Computed values

bismuth triiodide [Pnma]
functional: r2SCAN+D4, averaged at 300 K
avg. mh*: 2.12 m₀

As1 Be1 Li1 [Pnma]
functional: a calculation of effective masses (r2SCAN on HSE06's structure, without spin-orbit coupling)
avg. mh*: 0.58 m₀
electron density-of-states effective mass: 2.12 m₀
electron effective mass in the lightest direction: 0.35 m₀
heaviest principal electron mass: 0.72 m₀
energy of the next band above the CBM at the same k-point, relative to the CBM: 0.73 eV
m*_DOS,h: 1.26 m₀

Ba1 In2 O8 W2 [R-3m]
functional: r2SCAN, averaged at 300 K
avg. mh*: 0.70 m₀

Br2 I1 Tl3 [Cmcm]
functional: r2SCAN+rVV10, averaged at 300 K
avg. mh*: 0.53 m₀

Ag1 Hg1 I6 Sc1 [P312]
functional: r2SCAN+rVV10, averaged at 300 K
avg. mh*: 1.29 m₀

CdI [P-3m1]
functional: r2SCAN, averaged at 300 K
avg. mh*: 0.67 m₀

Cl1 Rh1 Se1 [P6_3mc]
functional: r2SCAN+rVV10, averaged at 300 K
avg. mh*: 1.90 m₀

Li4SrN2 [I41/amd]
functional: r2SCAN+rVV10, averaged at 300 K
avg. mh*: 4.69 m₀

Al5 C6 Lu3 [P31m]
functional: r2SCAN+rVV10, averaged at 300 K
avg. mh*: 0.59 m₀

CBTSe [Ama2]
functional: r2SCAN, averaged at 300 K
avg. mh*: 1.49 m₀

Al1 Au1 S2 [R-3m]
functional: r2SCAN, averaged at 300 K
avg. mh*: 0.67 m₀

Ag1 Cl5 Li4 [I4/mmm]
functional: r2SCAN+rVV10, averaged at 300 K
avg. mh*: 0.59 m₀

IrSbSe [Pca21]
functional: r2SCAN, averaged at 300 K
avg. mh*: 0.50 m₀

β-HfNBr [R-3m]
functional: r2SCAN, averaged at 300 K
avg. mh*: 1.05 m₀

As2 Cd2 Ra1 [I4/mmm]
functional: r2SCAN+rVV10, averaged at 300 K
avg. mh*: 0.20 m₀

Ga1 I1 Te1 [P3m1]
functional: r2SCAN+rVV10, averaged at 300 K
avg. mh*: 1.55 m₀

Cd1 Ge2 O6 Zn1 [P2_1/c]
functional: r2SCAN, averaged at 300 K
avg. mh*: 3.55 m₀

K1 Sb1 Se2 [C2/c]
functional: r2SCAN+rVV10, averaged at 300 K
avg. mh*: 0.995 m₀

N2 Si1 Sr1 [R-3m]
functional: r2SCAN, averaged at 300 K
avg. mh*: 0.46 m₀

Li2ThAs2 [P-3m1]
functional: a calculation of effective masses (r2SCAN on HSE06's structure, without spin-orbit coupling)
avg. mh*: 0.73 m₀
electron density-of-states effective mass: 1.99 m₀
electron effective mass in the lightest direction: 0.60 m₀
heaviest principal electron mass: 0.95 m₀
energy of the next band above the CBM at the same k-point, relative to the CBM: 1.06 eV
m*_DOS,h: 1.88 m₀

C1 Mg1 Zn1 [F-43m]
functional: r2SCAN, averaged at 300 K
avg. mh*: 0.56 m₀

Ca2 Cd1 P2 [Cmc2_1]
functional: a calculation of effective masses (r2SCAN on HSE06's structure, without spin-orbit coupling)
avg. mh*: 0.51 m₀
electron density-of-states effective mass: 0.78 m₀
electron effective mass in the lightest direction: 0.20 m₀
heaviest principal electron mass: 1.31 m₀
energy of the next band above the CBM at the same k-point, relative to the CBM: 1.01 eV
m*_DOS,h: 0.64 m₀

Ga1 O2 Tl1 [R32]
functional: r2SCAN, averaged at 300 K
avg. mh*: 1.21 m₀

Br2 Hg3 [C2/m]
functional: r2SCAN+D4, averaged at 300 K
avg. mh*: 0.56 m₀

Ba2FeTaO6 [Fm-3m]
functional: r2SCAN, averaged at 300 K
avg. mh*: 1.07 m₀

AlTaO4 [I41md]
functional: r2SCAN, averaged at 300 K
avg. mh*: 1.79 m₀

γ-silicon nitride
functional: a calculation of effective masses (r2SCAN on HSE06's structure, without spin-orbit coupling)
avg. mh*: 0.89 m₀
electron density-of-states effective mass: 0.84 m₀
electron effective mass in the lightest direction: 0.40 m₀
heaviest principal electron mass: 0.40 m₀
energy of the next band above the CBM at the same k-point, relative to the CBM: 0.00 eV
m*_DOS,h: 7.16 m₀
experimental value: Si3N4 (amorphous): electron mass 0.5 m_e (film, approximate value)

AlSbO4 [Cmmm]
functional: a calculation of effective masses (r2SCAN on HSE06's structure, without spin-orbit coupling)
avg. mh*: 1.38 m₀
electron density-of-states effective mass: 0.32 m₀
electron effective mass in the lightest direction: 0.29 m₀
heaviest principal electron mass: 0.42 m₀
energy of the next band above the CBM at the same k-point, relative to the CBM: 3.65 eV
m*_DOS,h: 1.36 m₀

As1 Ca1 P1 Zn2 [P2/m]
functional: r2SCAN, averaged at 300 K
avg. mh*: 0.37 m₀

silver zinc tin sulfide [I-4]
functional: r2SCAN+rVV10, averaged at 300 K
avg. mh*: 0.76 m₀

Hf1 S1 Se1 [P3m1]
functional: r2SCAN+D4, averaged at 300 K
avg. mh*: 0.40 m₀

Be1 O5 Zn4 [I-4]
functional: r2SCAN, averaged at 300 K
avg. mh*: 2.02 m₀